{"formula": "H-decorated V_Ga near the Al2SiO5/GaN(0001) interface", "case": "3.5 Å into the GaN from interface 1, the Ga face, (0001), of GaN against Al2SiO5", "xc": "TASK", "remark": "one site in one model; the defect moves or rebonds away from this site; includes a wider rearrangement of the stack; the same calculation in HSE06 missed its lab check", "(+2/-1) charge transition level above the VBM of GaN [eV]": 0.92}
{"formula": "an N dangling bond (backed by three Ga) with S in place of the N near the interface of Si3N4 on the polar faces of GaN", "case": "1.0 Å into the GaN from interface 2, the N face, (000-1), of GaN against Si3N4", "xc": "HSE06", "remark": "one site in one model; a metastable level; the carrier is trapped on other atoms nearby; this method missed its lab check", "(+1/0) charge transition level above the VBM of GaN [eV]": 0.87}
{"formula": "V_O–S complex near the Al2O3/GaN(0001) interface", "case": "0.8 Å into the amorphous Al2O3 from interface 1, the Ga face, (0001), of GaN against Al2O3", "xc": "TASK", "remark": "one site in one model; one charge is only metastable; includes a wider rearrangement of the stack; the same calculation in HSE06 missed its lab check", "(+2/0) charge transition level above the VBM of GaN [eV]": -0.12}
{"formula": "F-decorated V_N near the interface between SiO2 and the polar GaN surfaces", "case": "3.9 Å into the GaN from interface 1, the Ga face, (0001), of GaN against SiO2", "xc": "HISS", "remark": "one site in one model; the same calculation in HSE06 missed its lab check", "(+2/0) charge transition level above the VBM of GaN [eV]": 2.97}